[MACE-MPA-0 (machine-learned potential)] Zn3HgCdS5 (R3m): incompressibility = 59 GPa